crystal; space group; case; functional; remark; result
Hf1 Pt1 Se4; P-3m1; neutral platinum-site vacancy, supercell size: 24 atoms; optB88-vdW; -; electronic DOS in a window of about ±0.4 eV centered on the Fermi energy 0.249 states/eV per atom
Bi1 Cd1 Cl1 O2; -; neutral cadmium-site vacancy in a sheet, supercell size: 20 atoms; PBEsol; -; ionization energy 6.72 eV
Mg2Zn5O7; R3m; Cu substituting for Zn (site 5 of 5), 1 in 15; PBE; -; substitutional energy 2.53 eV
wolframite InNbO4; -; -; HSE06@PBE; -; theoretical bandgap 4.93 eV
MnP-type IrSi; Pnma; -; rev-vdW-DF2; -; theoretical bandgap 0.00 eV
Ge2 Si4 W3; C2/m; (110) facet, 7.6 Å thick; r2SCAN; doubtful: it includes the strain energy of another functional's geometry; surface energy σ 2.27 J/m²
ilmenite-type MgSnO3; R-3; (0001) surface, 18.6 Å film; rigid-ion Morse (force field); -; surface energy σ 0.98 J/m²
Mo1 Se3 Ta1 Te1; P3m1; neutral selenium-site vacancy (site 2 of 3), supercell size: 24 atoms; rVV10; -; "average outward displacement of the defect's nearest neighbors -0.035 Å; maximum change in position of a host atom 0.040 Å"
half-Heusler MnCoSb; F-43m; -; PBE; -; "electronic DOS in a window of about ±0.4 eV centered on the Fermi energy 0.632 states/eV per atom; largest on-site spin moment 3.212 Bohr magnetons"
ZrSn2S6; -; sheet; PBE; -; ionization energy 6.66 eV
ordered NiGe0.5Si0.5; P21/m; (010) facet, 5.1 Å thick; PW91; doubtful: it includes the strain energy of another functional's geometry; surface energy σ 1.69 J/m²
1T-HfS2; P-3m1; neutral hydrogen interstitial, supercell size: 27 atoms; PBE+D3(BJ); -; maximum change in position of a host atom 0.119 Å